Computed values

* YPdZnGe2 [I-4m2, No. 119]: vdW-DF3-opt2 (remark: doubtful: it includes the strain energy of another functional's geometry) enthalpy of formation -0.66 eV atom⁻¹
* PdAu2Zn [P4mm, No. 99]: PBEsol enthalpy of formation -0.26 eV atom⁻¹